DFT results

Within ωB97M-V/SMD//B3LYP-D4, the second intermediate in the aqueous cleavage of the B-N bond of B(OH)2-NHB(NH2)2 (a cluster model of boron nitride) by acid hydrolysis with H3O⁺ (3 further explicit waters, etchant at 1 mol/L, associative path; at this point: adduct) is found to have a B-N Wiberg bond order (bond to the leaving group) of 0.52, an intrinsic atomic orbital charge on the central B of 0.89 e and an intrinsic atomic orbital charge on the leaving N of -0.74 e. Within ωB97M-V/SMD//B3LYP-D4, the intermediate in the aqueous cleavage of the B-N bond of B(OH)2-NHSiH3 (a cluster model of SiBN) by HF with H3O⁺ (3 further explicit waters, etchant at 1 mol/L, its parts already together, associative path; at this point: adduct) is found to have a B-N Wiberg bond order (bond to the leaving group) of 0.62, an intrinsic atomic orbital charge on the central B of 0.95 e, an intrinsic atomic orbital charge on the leaving N of -0.85 e and a B-F Wiberg bond order (new bond) of 0.73.